DFT results

quartz (SiO2) (P3221), O-site P, charge state -1 by r²SCAN => QTAIM charge of a single Si atom 3.4 Å away from the defect centre 3.22 e, QTAIM charge of a single O atom 3.5 Å away from the defect centre -1.62 e
clean Si(100)-p(2×2) with buckled dimers, surface Si atom (bonded to 3 Si, and to Cl of the adsorbate; 0.3 Å below the adsorbate-free surface's top heavy atom; one of 2 alike) beside reacted HfCl4 (split into Cl2Hf (on Si) and 2 × Cl (on Si)), surface coverage 0.85 nm⁻² by r²SCAN on r²SCAN+rVV10 geometries (remark: other products may be lower) => ground-state Bader charge of Si 0.64 e, Si Bader charge (core-hole state, incl. hole charge) -0.50 e, range of initial-state Si 2p3/2 core-level shifts among like atoms (max − min) 0.18 eV